Calculated properties

Crystal & Symmetry & Case & Method & Remark & Binding energy (positive if they attract) [eV] \\
\hline
Mo & Im-3m & W-N pair (W on Mo's site and interstitial N), 108-site supercell, 4.85 Å apart, sharing 1 host neighbour, N beside 6 Mo & RPBE on rescaled r2SCAN geometries & not checked against measurements & 0.013 \\